DD-RSH-CAM with spin-orbit coupling run on CaGaGeN3 (Cc) finished: theoretical bandgap difference (lowest direct − fundamental, DD-RSH-CAM) = 0.00 eV